## Mn2Pt2SnSb (R3m, rhombohedral)
GGA-PBEsol results
cell length a: 4.326 angstrom
lattice constant c: 21.21 angstrom

## TiCrC2 (R-3m, rhombohedral), neutral titanium on the chromium site (TiCr), 28-atom cell
r²SCAN+rVV10 results
N(E) within ~0.4 eV of E_F: 0.480 states/eV per atom

## Cs4Ga3BSe12 (P1)
SevenNet-0 (machine-learned potential) results
enthalpy of formation: -0.74 eV per atom

## 3R-MoSSe (R3m, rhombohedral), two-dimensional (2D) nanosheet, 2 layers
PET-OMAD-S+D3(BJ) (machine-learned potential) results
energy of cleavage: 0.95 J m⁻²

## W2MoSi6 (Fmmm, orthorhombic), (010) surface plane, 15.7 Å film
GGA-PBE results
N(E) within ~0.2 eV of E_F: 0.347 states/eV per atom

## ZnP2O6 (C2/c, monoclinic), (001) surface plane, 4.7 Å film
PBE0@PBE results
conduction band minimum below the vacuum level: 4.62 eV

## WMo2Si6 (C222, orthorhombic), (001) surface plane, 13.2 Å film
GGA-PBEsol results
work function Φ: 4.25 eV

## ScInN2 (R-3m, rhombohedral), (10-10) surface plane, 5.6 Å film
GGA-PBEsol results
work function Φ: 4.60 eV

## Ba3N (P63/mcm, hexagonal), calcium atom occupying a barium lattice site (CaBa), 5.56% Ca
PBE+D4 results
N(E) within ~0.4 eV of E_F: 0.879 states/eV per atom

## MgZnW2O8 (P2, monoclinic), neutral tungsten vacancy (VW) (site 2 of 2), 24-atom cell, from the pure elements
GGA-PBE results
remark: doubtful
E_f: 17.08 eV

## YGaAlN3 (Cm, monoclinic)
WC results
calculated width of the largest electronic gap close to E_F: 2.221 eV
calculated energy gap between occupied and unoccupied states: 2.221 eV

## Cd3S2Se (P-3m1), (11-20) surface, 7.7 Å film
LDA results
remark: doubtful: the gap is so narrow that the bands may be crossed or inverted
calculated minimum direct band gap: 0.074 eV